Computed values

r2SCAN+rVV10 gives monoclinic Ga4GeO8(001)/orthorhombic Zn2SnO4(001) [spinel (100)] an interface dipole Δ of 2.06 eV. r2SCAN+rVV10 predicts that orthorhombic perovskite BaTiO3(100)/cubic MgSe(100) has an interface dipole Δ of 0.21 eV. r2SCAN+rVV10 predicts that C2/m Ni3Sn4(100) on Pnna BiNbO4(100) has an interface dipole Δ of 0.10 eV. r2SCAN+rVV10 gives cubic antiperovskite Sr3BiN(100)/HfO2(010) [Pbca] an interface dipole Δ of -3.15 eV. r2SCAN+rVV10 gives hexagonal Si3N4(11-20)/high-temperature BaGeO3(001) an interface dipole Δ of 2.87 eV. r2SCAN+rVV10 predicts that tetragonal NbP(001)/tetragonal ZnF2(100) has an interface dipole Δ of -1.63 eV. r2SCAN+rVV10 gives tetragonal CuAl2(101)/trigonal GeO2(10-11) an interface dipole Δ of 0.08 eV. r2SCAN+rVV10 predicts that rhombohedral BaTiO3(11-20)/orthorhombic InGaN2(100) [wurtzite (11-20)] has an interface dipole Δ of -1.46 eV. r2SCAN+rVV10 gives I-4 Cu2ZnGeTe4(001) on Im-3 IrAs3(100) an interface dipole Δ of -0.74 eV. r2SCAN+rVV10 gives tetragonal BaTiO3(100)/t-ZrO2(001) an interface dipole Δ of -0.49 eV. r2SCAN+rVV10 predicts that monoclinic ZnSiO3(100)/rhombohedral ZnTiO3(0001) has an interface dipole Δ of -0.43 eV. r2SCAN+rVV10 gives the 2D heterostructure Bi2Se3/phosphorene (remark: unreliable, as it has next to no gap) an interface dipole Δ of 0.019 eV. r2SCAN+rVV10 gives hexagonal Nb2GaC(0001)/trigonal SiO2(10-10) an interface dipole Δ of 0.84 eV. r2SCAN+rVV10 predicts that orthorhombic Pd3S(001)/orthorhombic Ca2Ga2O5(010) has an interface dipole Δ of 0.25 eV. r2SCAN+rVV10 predicts that chalcopyrite-type ZnSnSb2(100)/cubic InSb(100), lattice match 2 has an interface dipole Δ of -0.11 eV. r2SCAN+rVV10 gives orthorhombic IrSi(101)/wurtzite-stannite Cu2CdSiSe4(010) an interface dipole Δ of 0.68 eV. r2SCAN+rVV10 predicts that P3121 BiPO4(0001) on R3m Sb2TeSe2(0001) has an interface dipole Δ of 0.58 eV. r2SCAN+rVV10 gives orthorhombic MoO3(100)/rhombohedral Bi2Te3(0001) an interface dipole Δ of 1.63 eV. r2SCAN+rVV10 gives F-43m SiGe(110) on I-42d CuAlSe2(110) an interface dipole Δ of 0.23 eV. r2SCAN+rVV10 predicts that tetragonal ZrAl3(101)/cubic Y3Al5O12(110) has an interface dipole Δ of 1.99 eV. r2SCAN+rVV10 gives P-4m2 Si3Ge(112) [diamond structure (110)] on F-43m ZnS(110) an interface dipole Δ of 0.32 eV. r2SCAN+rVV10 gives monoclinic Ni3Sn4(100)/tetragonal CuGaS2(101) an interface dipole Δ of -0.26 eV. r2SCAN+rVV10 predicts that tetragonal Bi2O2Te(101)/InSe(0001) [P-6m2] has an interface dipole Δ of -0.29 eV. r2SCAN+rVV10 gives orthorhombic Pd7Se4(100)/monoclinic BiO2(100) an interface dipole Δ of 0.92 eV. r2SCAN+rVV10 predicts that P63/mmc AuSn(10-11) on F-43m ZnTe(100) has an interface dipole Δ of -0.29 eV. r2SCAN+rVV10 gives Pca21 Bi2MoO6(110) on P42/mnm MgH2(100) an interface dipole Δ of -0.83 eV. r2SCAN+rVV10 predicts that cubic ScPt3(111)/trigonal SiO2(10-10) has an interface dipole Δ of -0.17 eV. r2SCAN+rVV10 predicts that tetragonal WO3(001)/rhombohedral Bi2Te3(0001) has an interface dipole Δ of 1.02 eV. r2SCAN+rVV10 gives R3m BaTiO3(11-20) on P21/c La2Si2O7(011) an interface dipole Δ of 1.65 eV. r2SCAN+rVV10 gives tetragonal SnO(001)/cubic PbTe(110) an interface dipole Δ of -0.19 eV.